crystal	system	functional	remark	minimum bond length from adsorbed-species carbon to surface ruthenium [angstrom]	length of the C–O bond in the adsorbed state [angstrom]
CO* on O-precovered Ru(10-15), 14.8 O nm⁻²	1.35 nm² cell	rev-vdW-DF2	the search may have missed a lower arrangement of the layer	1.92	1.14